{"formula": "reconstructed bare monoclinic HfO2(001) with O then replaced by 2 Cl at 0.9 per nm²", "case": "recoil ejection of Cl from the surface, single recoil event of 6.837 eV, outermost Cl knocked outward at 0° to the surface normal, 1 Cl-Hf bond to the substrate, 1.06 nm² supercell at 0 K", "xc": "r²SCAN molecular dynamics", "remark": "the fragment may still share charge with the slab where its flight was stopped", "Cl kinetic energy perpendicular to the surface at 8.82 fs [eV]": 6.09, "Cl kinetic energy perpendicular to the surface at 18.62 fs [eV]": 4.84, "Cl kinetic energy perpendicular to the surface at 27.73 fs [eV]": 3.90, "Cl kinetic energy perpendicular to the surface at 39.95 fs [eV]": 3.01, "Cl kinetic energy perpendicular to the surface at 53.72 fs [eV]": 2.35, "Cl kinetic energy perpendicular to the surface at 69.08 fs [eV]": 1.88}